{"compound": "cubic BaO6SrVZr", "space_group": "F-43m", "method": "PBEsol", "net magnetic moment [μB per atom]": 0.10}
{"compound": "tetragonal Co3MoPt3Ti", "space_group": "P-4m2", "system": "-1.5% biaxial strain in the (001) plane", "method": "r2SCAN", "net magnetic moment [μB per atom]": 0.48}
{"compound": "tetragonal Mn2Pd9Zr", "space_group": "P4/mmm", "system": "+1.2% uniaxial strain along [100]", "method": "r2SCAN", "net magnetic moment [μB per atom]": 0.77}
{"compound": "beta-BiFeO3", "space_group": "Pnma", "system": "at 4 GPa", "method": "r2SCAN", "remark": "not the ground state", "net magnetic moment [μB per atom]": 1.00, "measured": "BiFeO3 (perovskite): saturation moment per atom 0.01 μB (in a saturating field, 5 K, weak ferromagnetism of canted antiferromagnet, epitaxial film, SQUID magnetometry)"}
{"compound": "monoclinic Cu2FeNi4", "space_group": "C2/m", "method": "r2SCAN", "net magnetic moment [μB per atom]": 0.76}
{"compound": "orthorhombic FeOPdTe", "space_group": "Pmmn", "system": "spins 90° spiral", "method": "optB86b-vdW", "net magnetic moment [μB per atom]": 0.00}
{"compound": "rhombohedral Co6Fe2NiSc3", "space_group": "R-3m", "method": "PBEsol", "remark": "doubtful", "net magnetic moment [μB per atom]": 0.81}
{"compound": "orthorhombic CoNi4Pt", "space_group": "Pmmm", "method": "LDA", "net magnetic moment [μB per atom]": 0.75}